Computed values

With r²SCAN+D3(BJ), we obtain for SnZrS2Se2 (P3m1, trigonal) (-2.4% biaxial strain parallel to (0001)) a me* of 0.42 m₀.

Calculations on Zn2PbO3 (Immm, orthorhombic) (at p = 10 GPa) with AM05 yield a me* of 0.90 m₀.

Calculations on vacancy-ordered double perovskite cesium chloroplatinate (+0.8% axial strain in the [110] direction) with hybrid DFT (HSE06) (remark: doubtful) yield a me* of 0.80 m₀.

With hybrid DFT (HSE06), we obtain for CaSnO3 (R-3) a me* of 0.38 m₀.

With HSE06+D3, we obtain for C12H4F4Cl2Se2 (P-1, triclinic) (remark: doubtful) a me* of 3.58 m₀.

With DFT (r2SCAN), we obtain for minium (lead(II,IV) oxide) (-2% biaxial strain parallel to (100)) a me* of 0.39 m₀.

With hybrid DFT (HSE06), we obtain for BiAsO4 (I41/a) a me* of 0.54 m₀.

Calculations on Li2BeF4 (I-42m, tetragonal) with DFT (r2SCAN) yield a me* of 0.75 m₀.

Calculations on TiBi2SrO6 (R3, rhombohedral) (at p = 6 GPa) with DFT (r2SCAN) (remark: doubtful) yield a me* of 1.54 m₀.

Calculations on CdSiO3 (P21/c) (+2% uniaxial strain along [010]) with DFT (r2SCAN) yield a me* of 0.39 m₀.

Calculations on MgGdAsO (P4/nmm, tetragonal) with LDA+U+SOC yield a me* of 0.33 m₀.

Calculations on Ag2SrS2 (I41/amd, tetragonal) (+1.5% axial strain in the [100] direction) with LAK yield a me* of 0.30 m₀.

With MVS, we obtain for MgSrBaS2I2 (Cmmm, orthorhombic) a me* of 0.48 m₀.

With r²SCAN+rVV10, we obtain for SrAsH (R3m, rhombohedral) a me* of 0.37 m₀.

Calculations on tetragonal SZO (I4/mcm, tetragonal) (at p = 6 GPa) with GLLB-SC yield a me* of 0.76 m₀.

With DFT-PBEsol, we obtain for NaB6C (Amm2, orthorhombic) (+3% equibiaxial strain in (001), other strain components zero) a me* of 0.36 m₀.

Calculations on Ga3Al5N8 (C222, orthorhombic) (-0.75% axial strain in the [100] direction) with DFT-PBEsol yield a me* of 0.33 m₀.

With AK13, we obtain for Na2CsPSe4 (I-42m, tetragonal) a me* of 1.39 m₀.

With DFT (r2SCAN), we obtain for mercury(II) molybdate (C2/c, monoclinic) a me* of 0.77 m₀.

With mBJ, we obtain for Li2Ba2PBi (P-6m2, hexagonal) a me* of 0.45 m₀.

Calculations on CdBH5 (C2/c, monoclinic) (-1.5% biaxial strain parallel to (001)) with DFT (r2SCAN) yield a me* of 0.59 m₀.

Calculations on CsBe4As3 (P4/mmm) (+3% uniaxial strain along [001], other dimensions held) with GLLB-SC yield a me* of 0.39 m₀.

Calculations on MnBeO2 (I-42d, tetragonal) with mBJ (remark: not the ground state) yield a me* of 0.46 m₀.

Calculations on C3Cl3N3 (C2/c, monoclinic) (at p = 2 GPa) with rVV10 yield a me* of 2.09 m₀.

Calculations on PdBaS2 (Cmcm, orthorhombic) (-3% biaxial strain parallel to (001)) with DFT (LDA) (remark: doubtful) yield a me* of 0.49 m₀.

With LAK, we obtain for CsInMo2O8 (P-3m1) (+2.4% uniaxial strain along [11-20]) a me* of 2.52 m₀.

With HSEsol, we obtain for ThNa2Sb2 (P-3m1, trigonal) a me* of 0.51 m₀.

Calculations on C16H10ZnN4O2 (P-1, triclinic) (+2.4% axial strain in the [100] direction) with r²SCAN+D3(BJ) (remark: doubtful) yield a me* of 6.00 m₀.

When ZnTe (F-43m) at ambient pressure is measured, the electron mass is 0.12 m_e (weighted average over directions). With TASK, we obtain for zinc telluride (P6422, hexagonal) (at p = 6 GPa) a me* of 0.24 m₀.

Calculations on 2H-copper gallium oxide (-1% axial strain in the [0001] direction) with DFT-PBEsol yield a me* of 0.48 m₀.

Calculations on RbBrCl2 (R-3m, rhombohedral) (-1% biaxial strain parallel to (0001)) with DFT (LDA) yield a me* of 0.91 m₀.

Measurements on Nb2O5 (α) find an electron mass of 4 m_e (oxygen-deficient, n-type, Seebeck effect). Calculations on R-niobium(V) oxide (C2/m, monoclinic) (+1.5% biaxial strain parallel to (100)) with r²SCAN+rVV10 yield a me* of 0.75 m₀.